gas-phase reaction YBr3 → YBr2 + Br
functional: r²SCAN-D4//PBE0-D3(BJ)
remark: not checked against measurements
bond dissociation energy at 298 K (as an enthalpy): 453.2 kJ mol⁻¹

a Si dangling bond (backed by two Si and one Ge) near the interface of HfO2/SiO2 on Si0.5Ge0.5(001) strained to Si, 0.6 Å into the Si0.5Ge0.5 from interface 4, the lower (001) face of Si0.5Ge0.5 against SiO2
functional: hybrid DFT (HSE06)
remark: one site in one model; this method missed its lab check
a_iso (29Si, atom with the most spin, q = 0): -281.2 MHz

alpha-quartz SiO2 (space group P3221), Mg on Si's site next to interstitial H, net spin 1 μB at charge -2 and 0 μB at charge -3
functional: DFT (r2SCAN)
remark: one charge is never the lowest (negative U); the pair isn't bound at some charges; an unsure charge correction; this method missed its lab check
(2-/3-) level relative to the valence band maximum: 5.40 eV
(2-/3-) level's depth below the conduction band minimum: 1.21 eV

reaction CoH(CO)2(g) + e⁻ → Co(CO)2⁻(g) + H(g)
functional: ωB97M-V//ωB97X-D3(BJ)
remark: not checked against measurements; a ground state's spin is unsure; spin-contaminated
thermochemical threshold at 0 K: 1.55 eV

AlN(0001) with three NH2 and one NH3 per four surface Al atoms, butanal adsorbed, 1.00 nm² supercell
functional: transition-state theory on ωB97M-V//r²SCAN+rVV10
remark: not checked against measurements; a lower, reacted state exists; the polar slab has an unscreened field
Arrhenius activation energy of molecular desorption at 250 °C: 0.44 eV
base-10 logarithm of the rate constant for desorption of the intact molecule in s⁻¹ at 150 °C: 11.2
base-10 logarithm of the rate constant for desorption of the intact molecule in s⁻¹ at 250 °C: 12.2
base-10 logarithm of the rate constant for desorption of the intact molecule in s⁻¹ at 350 °C: 12.9

SiHCH3* → CH3* + SiH* reaction on silicon-terminated PtSi(011) (axes b < a < c)
functional: harmonic transition-state theory on rev-vdW-DF2
remark: this method missed its lab check on barriers; a stray imaginary mode, so a lower structure may lie near
base-10 logarithm of the forward reaction rate constant in s⁻¹ at 200 °C: 2.3
base-10 logarithm of the forward reaction rate constant in s⁻¹ at 300 °C: 4.1
base-10 logarithm of the forward reaction rate constant in s⁻¹ at 400 °C: 5.4
common logarithm of the rate constant of the back reaction in s⁻¹ per site, at 300 °C and unit coverages: 0.0

single Sc adatom on a free-standing pristine 1H-WSe2 monolayer
functional: HSE06+rVV10 on r²SCAN+rVV10 geometries
remark: the same calculation in r2SCAN+rVV10 missed its lab check
binding strength at the deepest site, measured from the isolated atom (positive if bound): 1.18 eV
relative energy of the permeation transition state (reference: isolated atom): 0.23 eV

monoclinic β-Ga2O3 (C2/m) with 4.17% of the Ga atoms replaced by Ge (1.6×10²¹ cm⁻³), r2SCAN cell dimensions of the dopant-free crystal, periodic neutral dopants on 4-coordinate sites with O ligands, local point group m, spin-orbit effects excluded
functional: TASK on r²SCAN geometries
remark: not checked against measurements; another form is close in energy, and other methods may prefer it
Fermi level position with respect to the conduction band edge (EF − Ec): 1.246 eV

amorphous indium gallium zinc oxide with an atomic ratio of In:Ga:Zn = 1:3:6, O atom (bonded to 3 Ga and 1 Zn at 1.87 to 2.03 Å), no defects, quench #2
functional: HSE06 on r²SCAN geometries
remark: such values missed their lab check; a learned potential made the glass
¹⁷O quadrupole coupling C_Q (eQV_zz/h): -2.08 MHz

bare Ru(0001), reaction Hf(OtBu)4 → Hf(OtBu)3* + OtBu* (Hf(OtBu)4 = tetrakis(tert-butoxo)hafnium) at a full inhibitor layer of bis(dimethylamino)dimethylsilane (bound by SiMe2(NMe2)2 → SiC6H17N2* + ½ H2; 1.9 per nm²), less one molecule per cell,, 1.57 nm² cell
functional: rev-vdW-DF2//r²SCAN+rVV10
remark: not checked against measurements; a product has no bond to the surface, and might desorb
reaction energy with the products still adsorbed, referenced to the separated reactants: 0.89 eV

iridium (111) surface, bare before adsorption, with 3.9 × 10¹⁴ H atoms/cm² adsorbed, 0.76 nm² surface cell
functional: r²SCAN+rVV10
remark: from a provisional projection
mean ICOHP per H–Ir bond, added H with 1 Ir neighbours: -3.76 eV
ICOBI bond index of the H–Ir bonds, averaged over added H with Ir coordination number 1: 0.63

diamond cubic silicon (space group No. 227), Ru at a substitutional site (RuSi), charge 0, atom: Si with 1 Ru at 2.32 Å and 3 Si at 2.37 Å, 2.3 Å from the defect
functional: PBEsol ΔSCF on r²SCAN geometries
remark: such values missed their lab check; one k-point can split like atoms by about 0.3 eV; the frozen core may make Si's shifts 10 to 20% too large
Si 2p core-level binding energy shift from the defect-free crystal: -0.21 eV

gas-phase dissociative ionization e⁻ + Al(C5Me5)Me → AlMe + C5Me5⁺ + 2 e⁻
functional: PBE0-D3(BJ)//ωB97X-D3(BJ)
remark: not checked against measurements
thermochemical threshold at 0 K: 8.68 eV

180-degree domain wall lying in (010) in ferroelectric Pca21 HfO2, with the tetragonal pattern reversed and the polar layers shifted by half a cell, strained across the polar axis by +1.5% along a and 0% along b
functional: LDA on r²SCAN+rVV10 geometries
remark: not checked against measurements
domain-wall energy: 441.2 mJ/m²
coherent domain-wall motion barrier per step, with O kept in its cation tetrahedron: 297.3 mJ/m²

LuSi (space group Cmcm), Lu-Si divacancy
functional: DFT (r2SCAN)
remark: not checked against measurements
pressure derivative of the migration enthalpy, ∂Hm/∂p, for hops along c: -2.7 Å³
Vineyard attempt frequency along c: 88 THz
modulus of the saddle-point imaginary phonon frequency for c-axis migration: 4.7 THz

gaseous AgCl(PH3), name: chloro(phosphine)silver
functional: CCSD(T)//ωB97X-D3(BJ)
remark: not checked against measurements
IE_v: 9.45 eV
AIE: 9.37 eV
electron affinity (vertical): 0.27 eV
adiabatic electron affinity: 0.32 eV
anion vertical electron detachment energy (VEDE): 1.01 eV

Co(CH3CH(CH3)NC(CH2)NCH(CH3)CH3)(iPr-amd) adsorbed on Si-terminated CoSi2(111), iPr-amd: N,N'-diisopropylacetamidinate
functional: rev-vdW-DF2
shortest Co–Si bond length between adsorbate and surface: 2.35 angstrom
shortest Co_ads–Co_surf distance: 2.40 angstrom
shortest C–Si bond length between adsorbate and surface: 1.99 angstrom
shortest N–Si bond length between adsorbate and surface: 1.86 angstrom
shortest N–Co bond length between adsorbate and surface: 2.12 angstrom
r_max(C–C), adsorbate-internal bonds: 1.54 angstrom

Sc + Rh system (two neutral atoms in free space), zero of energy at infinitely separated atoms, lowest electronic state obtained
functional: scalar-relativistic LDA
remark: not checked against measurements
interaction energy at a separation of 1.2 Å: 31.43 eV
interaction energy at a separation of 1.3 Å: 15.23 eV
interaction energy at a separation of 1.4 Å: 5.203 eV
interaction energy at a separation of 1.5 Å: -0.826 eV
interaction energy at a separation of 1.6 Å: -4.310 eV
interaction energy at a separation of 1.8 Å: -7.112 eV

the gas-phase dissociation InMe(NEtMe)⁺ → InMe⁺ + NEtMe
functional: ωB97M-V//ωB97X-D3(BJ)
remark: not checked against measurements
ΔE of dissociation at 0 K: 2.55 eV

B2H6 on fluorinated α-Al2O3(0001), bridging F density 15.3 × 10¹⁴ cm⁻², adsorbed without dissociation, 0.73/nm²
functional: r²SCAN+rVV10
remark: not checked against measurements
ΔE_ads (negative means binding): -0.21 eV

gas-phase dissociative ionization e⁻ + WF5(SMe) → WF5⁺ + SMe + 2 e⁻
functional: r²SCAN-D4//ωB97X-D3(BJ)
remark: not checked against measurements
thermochemical threshold at 0 K: 11.35 eV

SiI2(CH3)2(a) → SiI(CH3)2(a) + I(a) on the Mo(110) facet
functional: harmonic transition-state theory on rev-vdW-DF2
remark: this method missed its lab check on barriers; it probably has a faster way to split; further bonds break past the saddle
base-10 logarithm of the forward reaction rate constant in s⁻¹ at 200 °C: 12.4
base-10 logarithm of the forward reaction rate constant in s⁻¹ at 300 °C: 12.4
base-10 logarithm of the forward reaction rate constant in s⁻¹ at 400 °C: 12.4
common logarithm of the rate constant of the back reaction in s⁻¹ per site, at 300 °C and unit coverages: 7.6
log10 of the probability of reaction per surface impingement from the gas at 300 °C: 0.0

gaseous NbCl5, 10 Pa partial pressure, N2 buffer gas at 100 Pa
functional: ωB97M-V//PBE0-D3(BJ)
remark: not checked against measurements
log10 of the equilibrium monomer fraction at 100 °C, per formula unit: 0.0
log10 of the equilibrium monomer fraction at 200 °C, per formula unit: 0.0
log10 of the equilibrium monomer fraction at 300 °C, per formula unit: 0.0
log10 of the equilibrium monomer fraction at 400 °C, per formula unit: 0.0

the gas-phase dissociation AlCl⁻ → Al + Cl⁻
functional: ωB97M-V//ωB97X-D3(BJ)
remark: not checked against measurements; more diffuse functions might bind the anion more
ΔE of dissociation at 0 K: 1.73 eV